First-principles data

compound	case	functional	remark	isotope shift of the harmonic wavenumber (¹⁸O in place of ¹⁶O at the defect's O) [cm-1]	isotope shift of the harmonic wavenumber (¹⁸O in place of ¹⁶O at an O 1.17 Å from the defect's H) [cm-1]
hexagonal lanthanum oxide	oxygen interstitial complexed with the hydrogen interstitial, charge -1, at a 6-fold site of O, C2h symmetry, local vibrational mode: the 4th highest of 5	DFT (r2SCAN)	its lab check passed, but had no case like this; the structure may be metastable in r2SCAN	-21.4	-21.7